| Formula | System | Method | Remark | Energy of the transition state relative to the gas-phase reactant [eV] |
|---|---|---|---|---|
| the reaction Ru(MeCp)2* → Ru(cyclo[C(CH2)CHCHCHCH])(MeCp)* + H* on Ru(0001) precovered with 10.1 H per nm² | 1.59 nm² cell | r2SCAN+rVV10//rev-vdW-DF2 | the same calculation in rev-vdW-DF2 missed its lab check on clean surfaces' barriers; the search may have missed a lower arrangement of the layer; any barrier to entering the layer is left out | -0.93 |